DFT results

With HSE06 hybrid DFT, we obtain for monoclinic InSn3C3N (space group Pm) a ⟨d⟩ from the In site to its 4 NNs of 2.221 angstrom.

Calculations on orthorhombic ordered CaCuSb0.5As0.5 (space group Imma) with r²SCAN+SOC yield a DOS near EF (about ±0.4 eV) of 0.094 states/eV per atom and a mixing enthalpy with respect to P4/nmm CaCuAs and P4/nmm CaCuSb of 12.37 meV atom⁻¹.

Calculations on rhombohedral B4P2AsSb (space group R3m) (at p = 6 GPa) with GFN1-xTB (tight binding) yield a computed direct band gap of 1.909 eV.

Calculations on tetragonal CaRuSn (space group P4/nmm) with r2SCAN meta-GGA yield a DOS near EF (about ±0.2 eV) of 0.360 states/eV per atom, a direction-averaged ωp of 2.067 eV, an ωp (basal plane) of 2.378 eV, a c-axis unscreened plasma energy of 1.228 eV, an orientation-averaged ρλ product of 43.82 10⁻¹⁶ Ω m² and an in-plane ρλ product of 34.14 10⁻¹⁶ Ω m².